| compound | case | theory | remark | transition level above valence band of amorphous Al2O3 (+1/0) [eV] | transition level below conduction band of amorphous Al2O3 (+1/0) [eV] | transition level above valence band of amorphous SiO2 (+1/0) [eV] | transition level below conduction band of amorphous SiO2 (+1/0) [eV] |
|---|---|---|---|---|---|---|---|
| O_i point defect near the interface of a-Al2O3 on a-SiO2 | 0.5 Å into amorphous Al2O3 from interface 2, bonded to 1 O + 1 Si at charge +1 and to 1 Al + 1 Si at charge -2 | HSE | one site in one model; not converged with the cell's size; this method missed its lab check | 1.09 | 4.35 | 1.57 | 5.90 |